According to optB88-vdW, the (110) surface of Sc4Ru3Si [P4/mmm] (4.6 Å film) has a mean density of states in a window of roughly ±0.2 eV centred on E<sub>F</sub> of 0.911 states/eV per atom.
At the HSE06 hybrid DFT level, a substitutional zinc impurity at the aluminum site in AlCu<sub>7</sub> [Fm-3m] (1/4 substitution) shows a mean density of states in a window of roughly ±0.4 eV centred on E<sub>F</sub> of 0.224 states/eV per atom.
At the r²SCAN+D3(BJ)-ATM level, neutral niobium on the arsenic site (next to 6 Nb) in Nb<sub>7</sub>TaAs<sub>3</sub>P<sub>5</sub> [C2] (32-atom cell, chemical potentials of the pure elements) shows an E<sub>f</sub> of 4.54 eV.
At the r2SCAN meta-GGA level, a (11-20)-oriented surface of Zn<sub>2</sub>Rh<sub>3</sub>Sb [P-3m1] (film thickness 4.3 Å) shows an avg. NN distance r<sub>NN</sub> of 2.592 Å, a distance between the top and bottom atomic planes of the slab of 2.658 Å and a separation of the closest pair of atoms of 2.564 Å.
According to HSE06 hybrid DFT, a (100)-oriented surface of NiPt<sub>4</sub>Co<sub>3</sub> [I4/mmm] (film thickness 9.4 Å) has a calculated E<sub>g</sub> of 0.00 eV.
According to r²SCAN+D4+SOC, a (001)-oriented surface of Zn<sub>3</sub>Ag<sub>2</sub>Au<sub>6</sub> [C2/m] (film thickness 10.3 Å) has a calculated E<sub>g</sub> of 0.00 eV.
At the PET-OMat-S (machine-learned potential) level, a substitutional cadmium impurity at the gallium site (site 3 of 3) in AlGa<sub>3</sub>NAs<sub>3</sub> [Pmm2] (1/12 substitution) shows a substitutional energy of 0.66 eV.
According to HSE06 hybrid DFT, the (110) surface of MnPd2Sn [Fm-3m] (4.5 Å film) has a calculated E<sub>g</sub> of 0.00 eV.
According to r2SCAN meta-GGA, Cd substituting for Al (4-fold site) in Ba5InAl5 [P-6m2] (1 in 15) (remark: doubtful: the cells may differ in a second way, such as a distortion that only some of them made, so their differences needn't come from the stated change) has a mean density of states in a window of roughly ±0.4 eV centred on E<sub>F</sub> of 0.606 states/eV per atom.
According to SevenNet-0 (machine-learned potential), Mn6Co6WGe5 [P-62m] (far pair) (remark: doubtful: the cell, or its vacuum, may be too small for this result) has an E<sub>int</sub> of the pair (< 0 for attraction) of 0.162 eV.
According to MVS, Al substituting for Pb (next to 6 Se) in Pb5S2Se3 [C2/m] (1 in 15) has a calculated largest energy gap near the Fermi level of 0.752 eV and a calculated energy gap between occupied and unoccupied states of 0.000 eV.
According to PBEsol+D3, a (100)-oriented surface of Zn<sub>2</sub>MgSe<sub>3</sub> [I-4m2] (film thickness 6.1 Å) has a valence band maximum below the vacuum level of 5.83 eV.
At the PBEsol+DMFT level, a (101)-oriented surface of ZnFe [P4/mmm] (film thickness 10.5 Å) shows a largest local d moment surviving at long times in the paramagnet of 2.099 μ_B and a max. d-shell μ<sub>inst</sub> of 2.459 μ_B.
According to AM05, a (110)-oriented surface of L21 AlCu<sub>2</sub>Sc (film thickness 8.7 Å) has a surface energy of 1.85 J m-2.
According to r2SCAN meta-GGA, Sn<sub>8</sub>Pb<sub>2</sub>Se<sub>5</sub>Te<sub>5</sub> [P1] has a lattice constant a of 4.383 Å, a b-axis length of 9.066 Å and a c-axis length of 15.85 Å.
At the EAM (force field) level, Ni<sub>5</sub>Pt<sub>4</sub> [I4/mmm] shows a cell volume per atom of 12.3 Å^3/atom.